Simulation summary

According to LAK on r²SCAN geometries, an O atom (bonded to 2 In and 1 Ga; to 3 In and 1 Ga without the defect; 1.97 Å from the defect) at interstitial H (charge -1; as a hydroxyl; nearest metals Zn at 2.4 Å, In at 2.6 Å, In at 2.6 Å, Zn at 2.8 Å and In at 3.2 Å) in amorphous InGaZnO₄ (remark: such values missed their lab check; a learned potential made the glass; it may ionize in a larger cell; metals trap two of the electrons, and in HSE06 such forms are almost never as stable as charge +1; includes a lasting rearrangement of the glass) has a quadrupole coupling C_Q of ¹⁷O of 3.01 MHz.